[r2SCAN molecular dynamics] α-quartz SiO₂(0001) with 9.7 geminal silanols per nm² after 6.3 OH per nm² were exchanged for F, one impact of a neutral 25 eV Ar atom, incident along the normal, on a line that passes 0.42 Å from F at the top and 1.70 Å from H 0.1 Å below the top, slab at 0 K, at the moment of the greatest force on the projectile (remark: the total energy wasn't well conserved; one trajectory, not a mean): kinetic energy of the projectile = 11.17 eV
[r2SCAN molecular dynamics] amorphous Si₃N₄ bearing fluorine and NH in a rearranged geometry, one impact of a neutral 25 eV He atom, incident along the normal, aimed at a point 0.1 Å from the highest Si atom, on a line that passes 0.69 Å from F 0.6 Å above the top and 0.10 Å from Si 0.8 Å below the top, slab at 0 K, depths below the host's highest atom, negative above it (remark: one trajectory, not a mean; a learned potential made the glass): kinetic energy of the projectile (at 11 fs) = 17.51 eV, kinetic energy of the projectile (at 13.3 fs) = 15.78 eV, kinetic energy of the projectile (at 23.9 fs) = 7.79 eV, kinetic energy of the projectile (at 36.4 fs) = 10.95 eV, kinetic energy of the projectile (at 44.9 fs) = 11.01 eV, kinetic energy of the projectile (at 56.1 fs) = 11.02 eV
[r2SCAN molecular dynamics] clean W(110), one impact of a neutral 25 eV Ne atom, incident along the normal, aimed at a point 0.1 Å from the highest W atom, on a line that passes 0.10 Å from W at the top and 1.48 Å from W 2.1 Å below the top, slab at 0 K, depths below the host's highest atom, negative above it (remark: one trajectory, not a mean): kinetic energy of the projectile (at 27.3 fs) = 16.76 eV, kinetic energy of the projectile (at 32.4 fs) = 17.28 eV, kinetic energy of the projectile (at 37.4 fs) = 17.35 eV
[r2SCAN molecular dynamics] free-standing single-layer hexagonal BN, one impact of a neutral 25 eV Ar atom, incident along the normal, aimed at a point 0.1 Å from the middle of the widest gap between the top atoms, on a line that passes 1.35 Å from N at the top and 1.38 Å from B at the top, slab at 0 K, depths below the host's highest atom, negative above it (remark: one trajectory, not a mean): kinetic energy of the projectile (at 75.9 fs) = 1.29 eV, kinetic energy of the projectile (at 100.5 fs) = 1.35 eV
[r2SCAN molecular dynamics] p(2×2)-reconstructed clean Si(100) with buckled dimers, one impact of a neutral 25 eV Ar atom, incident at 75° from the normal, on a line that passes 0.90 Å from Si at the top and 1.96 Å from Si 0.7 Å below the top, slab at 0 K, depths below the host's highest atom, negative above it (remark: one trajectory, not a mean): kinetic energy of the projectile (at 36.9 fs) = 24.66 eV, kinetic energy of the projectile (at 42.9 fs) = 24.73 eV, kinetic energy of the projectile (at 66.8 fs) = 24.24 eV, kinetic energy of the projectile (at 86.7 fs) = 19.28 eV, kinetic energy of the projectile (at 92.1 fs) = 18.89 eV, kinetic energy of the projectile (at 125.5 fs) = 19.68 eV
[r2SCAN molecular dynamics] amorphous Al₂O₃ (bare surface), one impact of a neutral 25 eV Ar atom, incident along the normal, aimed at a point 0.1 Å from the middle of the widest gap between the top atoms, on a line that passes 0.60 Å from O 1.6 Å below the top and 1.78 Å from Al 1.7 Å below the top, slab at 0 K, at the moment of the greatest force on the projectile (remark: the total energy wasn't well conserved; one trajectory, not a mean; a learned potential made the glass): kinetic energy of the projectile = 12.46 eV